Calculated properties

According to VASP (LDA), a layer of silicon 20 nm thick, doped with 4.6×10²⁰ cm⁻³ phosphorus on a substrate with 1×10¹⁸ cm⁻³ indium and annealed at 1200 °C for 0.01 s has a drive-in distance of 9.71 nm, a resistance per square of 219 Ω/sq, a doping profile steepness at the junction of 1.19 nm/decade and an active dopant conc. (surface) of 35.3 10¹⁹ cm⁻³.